4H-Ag (0001), 16.9 Å slab by r²SCAN -> electronic density of states near the Fermi level (within about 0.2 eV) 0.280 states/eV per atom
WMoVTaO11 [R3m, No. 160] by PBE+D3(BJ) -> formation energy per atom -2.23 eV/atom
Mo2W [Fmmm, No. 69] by MACE-MPA-0 (machine-learned potential) -> mean atomic volume 15.8 Å³ per atom
LiNa5C6 (010) [Imm2, No. 44], 6.1 Å slab by HSE06@PBE -> IP 5.58 eV